Simulation summary

Crystal; Space group; Case; Functional; Remark; Result; measured
Ba2TaSnO6; P4/mmm, #123; -; GGA-PBE; doubtful; density of states within about 0.2 eV of the Fermi energy 0.101 states/eV per atom; -
NbS2; -; 2D form, uniaxial strain of -3% in the sheet plane, transverse to the shortest primitive vector; DFT-LDA; -; density of states within about 0.2 eV of the Fermi energy 0.831 states/eV per atom; -
In2Te2S; R3m, #160; -; rev-vdW-DF2; -; density of states within about 0.2 eV of the Fermi energy 0.327 states/eV per atom; -
Pt2SbAs; P-6m2; +2% biaxial strain in the (0001) plane, other dimensions held; r2SCAN meta-GGA; doubtful: the average over energy may be far from the value at the Fermi level itself, and can even change the other way; density of states within about 0.2 eV of the Fermi energy 0.449 states/eV per atom; -
Mn3Co3Ga2; R-3m, #166; -1.2% equibiaxial strain in (0001); GGA-PBE; doubtful; "density of states within about 0.2 eV of the Fermi energy 0.655 states/eV per atom; near-EF spin polarization 11.12 %; maximum site-projected spin moment 3.089 Bohr magnetons; strain energy per atom 4.068 meV atom⁻¹; half-trace of the in-plane stress tensor (compression negative) -4.405 GPa"; -
Ti4NbC2N3; R3m; -; GGA-PBEsol; -; density of states within about 0.2 eV of the Fermi energy 0.377 states/eV per atom; -
VWS4; P-6m2, #187; -; GGA-PBE; -; "density of states within about 0.2 eV of the Fermi energy 0.259 states/eV per atom; near-EF spin polarization -43.49 %; maximum site-projected spin moment 0.940 Bohr magnetons"; -
AuBi3; P4/mmm; -; WC; -; "density of states within about 0.2 eV of the Fermi energy 0.468 states/eV per atom; mean magnitude of the group velocity on the Fermi surface 11.04 10⁵ m/s"; -
CrP; P63/mmc, #194; -; GGA-PBEsol; -; density of states within about 0.2 eV of the Fermi energy 0.606 states/eV per atom; -
Zr6CN3; R3, #146; -; revPBE; -; density of states within about 0.2 eV of the Fermi energy 0.621 states/eV per atom; -
Th2In; I4/mcm, #140; -; r2SCAN+SOC; -; density of states within about 0.2 eV of the Fermi energy 0.927 states/eV per atom; -
Sr2Hf2SiCl5; Immm; +0.5% biaxial strain in the (010) plane; GGA-PBE; doubtful; density of states within about 0.2 eV of the Fermi energy 0.248 states/eV per atom; -
AuTlSe2; I-4m2, #119; +1% (001) biaxial strain, out-of-plane dimension fixed; r2SCAN meta-GGA; -; "density of states within about 0.2 eV of the Fermi energy 0.755 states/eV per atom; mean magnitude of the group velocity on the Fermi surface 3.860 10⁵ m/s; strain energy per atom 1.175 meV atom⁻¹; half-trace of the in-plane stress tensor (compression negative) 0.730 GPa"; -
Si4C3Ge; Pm; -; r2SCAN+D3(BJ)-ATM; -; density of states within about 0.2 eV of the Fermi energy 0.111 states/eV per atom; -
Ti4CoNiCu2; P4mm, #99; +3.6% (110) biaxial strain, out-of-plane dimension fixed; GGA-PBE; -; "density of states within about 0.2 eV of the Fermi energy 0.936 states/eV per atom; near-EF spin polarization -19.56 %; maximum site-projected spin moment 1.156 Bohr magnetons; strain energy per atom 32.00 meV atom⁻¹; half-trace of the in-plane stress tensor (compression negative) 9.481 GPa"; -
Co2InGe; Fm-3m, #225; -; GGA-PBEsol; -; "density of states within about 0.2 eV of the Fermi energy 0.456 states/eV per atom; mean magnitude of the group velocity on the Fermi surface 4.474 10⁵ m/s; near-EF spin polarization 15.78 %; maximum site-projected spin moment 0.675 Bohr magnetons"; -
SrPd2PAs; P4mm, #99; -; GGA-PBE; -; density of states within about 0.2 eV of the Fermi energy 0.349 states/eV per atom; -
Ti4NbN5; C2/m; +1.5% biaxial strain in the (100) plane; optB88-vdW; -; density of states within about 0.2 eV of the Fermi energy 0.453 states/eV per atom; -
SnSi3CGe3; Pmm2, #25; -3.6% (001) biaxial strain, out-of-plane dimension fixed; r2SCAN meta-GGA; -; "density of states within about 0.2 eV of the Fermi energy 0.113 states/eV per atom; half-trace of the in-plane stress tensor (compression negative) -8.613 GPa"; -
Si2GeSn; P-6m2, #187; -; optB88-vdW; -; density of states within about 0.2 eV of the Fermi energy 0.121 states/eV per atom; -
CuZnS2; Pmc21, #26; uniaxially strained by -0.75% along [100]; PBE+D3; -; density of states within about 0.2 eV of the Fermi energy 0.656 states/eV per atom; -
FePtCoNi; Pmmm; -; r2SCAN meta-GGA; -; "density of states within about 0.2 eV of the Fermi energy 0.503 states/eV per atom; mean magnitude of the group velocity on the Fermi surface 4.512 10⁵ m/s; near-EF spin polarization -38.83 %; maximum site-projected spin moment 3.184 Bohr magnetons"; -
L12 Ni3Fe; Pm-3m; -; GGA-PBE; -; "density of states within about 0.2 eV of the Fermi energy 0.750 states/eV per atom; mean magnitude of the group velocity on the Fermi surface 2.978 10⁵ m/s; near-EF spin polarization -58.42 %; isotropic shear modulus μ (Hill approximation) 97.87 GPa; aggregate Young's modulus Y (VRH) 252.2 GPa; elastic constant C11 281.9 GPa"; C11 246 GPa (298 K)
Ni3Cu3Sn2; Pmm2; -1% biaxial strain in the (001) plane; TPSS; -; density of states within about 0.2 eV of the Fermi energy 0.536 states/eV per atom; -